Calculated properties

corundum-type thallic oxide
functional: HSE
calculated band gap: 0.00 eV
expt.: Tl2O3 (Ia-3): band gap 1.4 eV

wurtz-kesterite Li2ZnSnS4
functional: r²SCAN
temperature derivative of the energy gap near 300 K at constant lattice parameters, from r2SCAN lattice dynamics: -0.877 meV/K

orthorhombic indium(I) iodide (InI) (space group Cmcm), (010) slab
functional: r2SCAN+rVV10
adsorption energy (Ead) of an intact CH4 molecule with the exchange-correlation functional employed: -0.12 eV

monoclinic Ta2Nb3C4 (space group C2/m), interstitial Al atom (Al_i)
functional: r²SCAN
single-atom aluminum binding energy in the host: -4.52 eV
insertion voltage V_ins (one Al atom added): -1.51 V
ΔV_rel(Al_i): 17.9 Å^3
M_tot(host cell + one Al atom) − M_tot(host cell): 0.00 μB